According to PBEsol on r2SCAN+rVV10 geometries, a free-standing (010) film of 6 cation layers cut from polar orthorhombic (Pca21) Hf0.5Zr0.5O2 (polar axis c, Hf and Zr in alternate planes, 2×1 cell, bare, doped with 1 Ge for Hf per 53 Å² cell, dopants in the second cation layer) (remark: not checked against measurements) has an energy of solution of germanium from rutile GeO₂, forming monoclinic HfO₂ of -0.166 eV per Ge and an E_vac offset change vs. undoped film (dopant-side face − far face) of 0.14 eV.

At the r2SCAN level, interstitial Cr in rhombohedral YOF (R-3m) (remark: this charge state isn't settled; may be far off, from a poor partition) shows a net atomic charge of Cr from Bader analysis, defect charge state -2 of 0.72 e.

At the r2SCAN ΔSCF level, a Ti atom occupying a Ga lattice site neighboring a C atom occupying an O lattice site in monoclinic gallium(III) oxide (charge -1, on the O site with 4 Ga at 1.87 to 2.07 Å and the Ga site with 6 O at 1.94 to 2.07 Å, atom: Ti with 5 O at 1.91 to 2.22 Å and 1 C at 1.93 Å, part of the defect) (remark: such values missed their lab check, which had only other elements) shows a Ti 2p initial-state CLS vs. Ti_Ga (q = +1) of -2.33 eV.

At the PBEsol level, Zr substituting for Al at the Σ5 (210)[001] symmetric tilt grain boundary in CsCl-type NiAl (one Zr atom per 0.37 nm² of boundary, pulled along its normal at 0 K with the lateral lattice held, 88-site bicrystal 5.7 Å across at its narrowest with boundaries 14 Å apart) (remark: not checked against measurements; too small to tell from the scatter between runs) shows an ideal tensile strength change Δσ_max/σ_max(clean GB) of -2.6 %.

According to r2SCAN+rVV10, C on Hf's site in 1T-HfS2 (P-3m1) has a closest carbon–sulfur distance, charge state +2 of 1.73 Å, a Δr(C) from the lattice site, q = +2 of 1.42 Å, a closest carbon–sulfur distance, charge state 0 of 1.72 Å, a Δr(C) from the lattice site, q = 0 of 1.28 Å, a closest carbon–sulfur distance, charge state -2 of 1.79 Å and a Δr(C) from the lattice site, q = -2 of 1.51 Å.

According to r2SCAN, an O atom (bonded to 2 In and 2 Ga; to 1 In and 2 Ga without the defect; 3.42 Å from the defect) at an O vacancy (charge 0; the missing O was bonded to 2 Ga and 1 Zn; nearest metals Ga at 0.9 Å, Ga at 2.0 Å, Zn at 2.2 Å, Zn at 2.9 Å and Ga at 3.2 Å) in a-In–Ga–Zn–O with cation ratio In:Ga:Zn = 2:3:1 (remark: not checked against measurements; a learned potential made the glass; includes a lasting rearrangement of the glass; with the core hole its sign may differ) has an initial-state oxygen 1s core-electron binding energy minus its mean value in the film without defects of 0.22 eV and a change in the atom's initial-state O 1s binding energy on introducing the defect of 0.15 eV.

According to r2SCAN on HSE06 geometries, Ga on the As site neighboring Ga on the As site in GaAs (gallium(III) arsenide) (charge -1, spin 1/2, about C1 symmetry, nucleus: Ga with 4 Ga at 2.37 to 2.53 Å, part of the defect, 3.59 Å from the atom with the most spin) (remark: sensitive to the k-mesh; rough, as it's sensitive to the k-mesh; the isotropic part lacks core polarization; in a test radical the isotropic part was over 25% off the all-electron value) has an isotropic hyperfine parameter a(⁶⁹Ga) of 2.29 MHz and a b(⁶⁹Ga) (axial hf term, A∥ = a + 2b) of 6.33 MHz.

According to DD-PBE0 on HSE06 geometries, a Zn atom occupying an Al lattice site neighboring a Hf atom occupying an Al lattice site in AlN (aluminum nitride) (charge -1, spin 1/2, about Cs symmetry, nucleus: N with 4 Al at 1.87 to 1.90 Å, 3.55 Å from the atom with the most spin) has an isotropic hyperfine parameter A_iso of ¹⁴N of 24.6 MHz, a nitrogen-14 anisotropic hyperfine parameter (A∥ − a)/2 of 1.52 MHz, a quadrupolar coupling constant CQ for nitrogen-14 of 0.11 MHz and a spin-up minus spin-down electron count in the atom's Voronoi cell of 0.045 electrons.

At the r2SCAN level, K on Ru's site in Ru (P63/mmc) (remark: not checked against measurements) shows a heat of solution of K from bulk potassium of 6.61 eV.

According to r2SCAN on HSE06 geometries, H in an interstitial position neighboring an Al atom occupying a Zr lattice site in HfZrO₄ (HZO) (Pc) (polar orthorhombic phase, Hf and Zr in alternate (001) planes, charge -1, spin 1/2, about C1 symmetry, nucleus: Hf with 7 O at 2.06 to 2.24 Å, 3.45 Å from the atom with the most spin) (remark: hardly checked against measurements for such a metal; this charge is never the stable one; the isotropic part lacks core polarization) has an A_iso(¹⁷⁷Hf) of 26.9 MHz and a dipolar ¹⁷⁷Hf hyperfine coupling constant T (A∥ = a_iso + 2T) of -0.75 MHz.

At the RPBE on rescaled rev-vdW-DF2 geometries level, the Nb_Co defect 2.1 Å beneath the Al/Co-terminated (110) surface of CoAl (remark: the same calculation in rev-vdW-DF2 missed its lab check on pure metals; run without spin, though it may be magnetic) shows a ΔE for host + Nb(s) → host with Nb replacing one Co + Co(s, ferromagnetic) of 1.24 eV and a segregation energy ΔE_seg referenced to a like site 4.1 Å beneath the surface (negative values favour this site) of -1.28 eV.

According to HSE06 on r2SCAN+rVV10 geometries, monolayer Pb₂SSe in the SnS structure, Pb and S on top, Pb and Se at the bottom (initialized with a polar distortion and relaxed) (remark: not checked against measurements) has a valence-band maximum (VBM) referenced to the upper vacuum level, located 0.84 of the way along Γ→X of -4.640 eV and a conduction band minimum relative to the vacuum above (at 0.84 of the way from Γ to X) of -2.598 eV.

At the r2SCAN on r2SCAN+rVV10 geometries level, the reaction Nb-O + HF → Nb-F + H-O of one molecule with one Nb-O bond in Nb₂O₅ with an amorphous structure (lowest obtained in a survey of bonds of the same type) (remark: the same calculation in r2SCAN+rVV10 missed its lab check on reaction energies; a learned potential made the glass; the search is unsure in glasses with a metal; the attacked bond doesn't fully break) shows a reaction energy relative to the gas-phase molecule and the pristine glass (negative = exothermic) of -1.50 eV.

According to optB86b-vdW, AbC BaC-stacked ZrSSe on SnS₂, with ZrSSe ordered Se-Zr-S from the bottom (atomic planes listed from the bottom, A/B/C for anions, layers strained to share one in-plane unit cell) (remark: not checked against measurements) has a valence band edge Ev relative to the vacuum above the top surface of -5.937 eV and a conduction band edge Ec relative to the vacuum level on the upper side of -5.464 eV.

According to r2SCAN, an O atom (bonded to 2 In and 1 Ga; 2.93 Å from the defect) at an O vacancy with two H 3.5 and 4.1 Å away (charge 0; as two H on metals; the missing O was bonded to 1 In and 2 Ga; the metals nearest to the vacant site are Ga at 2.0 Å, In at 2.0 Å, Ga at 2.3 Å, In at 3.0 Å and In at 3.5 Å) in amorphous InGaO_x (In/Ga = 1/2) (remark: such values missed their lab check; a learned potential made the glass) has a ¹⁷O quadrupolar coupling constant C_Q of 6.37 MHz and an EFG asymmetry parameter η of 0.21.

According to HSE06 ΔSCF on r2SCAN+rVV10 geometries, a Ti atom (in C9H21O3Ti; bonded to 3 O, and to 3 O of the surface) of the adsorbed product of the step O-H* + Ti(OiPr)4 → O-Ti(OiPr)3* + iPrOH on chlorinated α-Al2O3(0001), with 5.1 terminal Cl and 5.1 bridging OH per nm² (coverage 0.73 per nm²) (remark: not checked against measurements; the product may have lower forms; less sure, as electrons probably drifted into a level that the hole pulls down; less sure for a transition metal in a compound) has a core-level Ti 2p3/2 binding-energy shift (relative to Ti bonded to 4 O in gaseous Ti(OiPr)4) of 2.64 eV.

At the HSE06 ΔSCF on r2SCAN+rVV10 geometries level, an F atom (bonded to N; one of 3 alike) of intact adsorbed NF3 on bare m-ZrO₂(-111) surface (coverage 0.75 × 10¹⁴ cm⁻²) (remark: its lab check passed, but had no case like this; at best metastable, as a reacted form is lower; less sure, as electrons probably drifted into a level that the hole pulls down) shows a F 1s core ionization energy (relative to the vacuum level of the surface with no adsorbate, calibrated using one experimental peak) of 694.06 eV.

According to r2SCAN molecular dynamics, one impact of a neutral 25 eV Ar atom on SiO₂ (α-cristobalite) (101) with 4.9 surface Si–H per nm² (incidence along the surface normal, impact parameter 0.66 Å with respect to H at height 0.8 Å and 1.16 Å with respect to Si at depth 0.5 Å, surface temperature 0 K, depth counted downward from the top host atom) (remark: the total energy wasn't well conserved; one trajectory, not a mean) has a projectile kinetic energy at 41.8 fs of 6.27 eV, a projectile kinetic energy at 42.9 fs of 5.39 eV, a projectile kinetic energy at 94.3 fs of 1.66 eV, a projectile kinetic energy at 115.3 fs of 1.80 eV, a projectile kinetic energy at 136.3 fs of 1.90 eV and a projectile kinetic energy at 178.3 fs of 1.97 eV.

At the r2SCAN level, a Ga atom (bonded to 5 O; to 4 O without the defect; 3.98 Å from the defect) at an O vacancy with one H 3.5 Å away (charge -1; as H on metal; the missing O was bonded to 1 In and 3 Zn; the metals nearest to the vacant site are In at 1.6 Å, In at 1.8 Å, Zn at 2.0 Å, Zn at 3.6 Å and In at 3.9 Å) in non-crystalline InGaZnO₄ formed by cooling at 270 kelvin per picosecond (remark: such values missed their lab check; a learned potential made the glass; metals trap two of the electrons, and in HSE06 such forms are almost never as stable as charge +1; includes a lasting rearrangement of the glass; the sign means little, as η is near 1) shows a C_Q(⁷¹Ga) of 19.5 MHz and an EFG asymmetry parameter η of 0.90.

At the HISS level, (C_O + H) near the a-SiO₂/a-InGaZnO₄ interface (model 2) (at a depth of 1.7 Å in amorphous SiO₂ from interface 1) (remark: one site in one model; a metastable level in HSE06; the passivant doesn't stay bonded at the defect; includes a wider rearrangement of the stack; an unsure charge correction; the same calculation in HSE06 missed its lab check) shows a (+4/+3) charge transition level above the a-InGaZnO₄ VBM of 2.67 eV.

At the LDA on r2SCAN+rVV10 geometries level, a wurtzite Al₀.₆₇Sc₀.₃₃N(0001) capacitor with short-circuited Pt(111) electrodes (8-cation-plane film, zigzag-chain ordered alloy, fcc Pt electrodes strained in-plane to match the film, sharp interfaces, single domain, W monolayer in place of the interfacial Pt plane of the top electrode, P directed toward the top interface) (remark: the same calculation in HSE06 missed its lab check; an electrode reconstructed) shows a Φn (P pointing away from the interface) of 1.47 eV, an n-type Schottky barrier with polarisation pointing towards the interface of 1.20 eV, a hole injection barrier at the electrode from which the polarization points away of 1.24 eV and a hole injection barrier at the electrode to which the polarization points of 1.51 eV.

According to rev-vdW-DF2//r2SCAN+rVV10, XeF₂ on GaN(0001), top Ga atoms three-quarters NH₂-terminated and one-quarter NH₃-terminated (molecular adsorption, coverage 0.95 nm⁻²) (remark: not checked against measurements; the slab has an unscreened polarization field; at best metastable, as a reacted form is lower in r2SCAN+rVV10) has an E_slab+ads − E_slab − E_ads,free of -0.26 eV.

At the HSE06 level, N on O's site next to N on O's site in hexagonal La2O3 (P-3m1) (charge -1, spin 1/2, on the O site with 6 La at a mean 2.73 Å and the O site with 4 La at a mean 2.39 Å, about Cs symmetry, nucleus: N with 6 La at 2.73 to 2.79 Å, 1 O at 3.07 Å and 1 N at 3.12 Å, part of the defect and with the most spin) (remark: this charge is never the stable one) shows a nitrogen-14 hyperfine interaction tensor eigenvalue closest to zero of -20.8 MHz, a ¹⁴N principal hyperfine coupling constant (middle by magnitude) of -21.6 MHz, a principal ¹⁴N hyperfine coupling constant of largest magnitude of 83.2 MHz and a core-polarization correction to the ¹⁴N Fermi-contact hyperfine coupling of -36.6 MHz.

At the HSE06 on r2SCAN geometries level, In₂O₃:S (Ia-3, 4.17% of O sites, [S] = 1.9×10²¹ cm⁻³) (without spin-orbit coupling, periodic arrangement of neutral dopant atoms, undoped bulk r2SCAN cell dimensions) (remark: not checked against measurements) shows a ΔE on doping of the lowest split VBM level of -0.150 eV, a share of the valence-band-edge spectral weight in the lowest split level of 16 %, a shift of the second-lowest VBM sublevel (doped − undoped) of -0.022 eV, a spectral weight (SW) of the second lowest of the levels split from the top of the valence band of 64 %, a doping shift of the third-lowest level of the split valence-band edge of 0.535 eV and a spectral weight of the third-lowest VBM-derived level of 9 %.